{"formula": "hexagonal zinc sulphide", "case": "wurtzite input cell", "xc": "PET-OMAD-S (machine-learned potential)", "energy relative to the R3m (form 1) structure [meV/atom]": 1.59}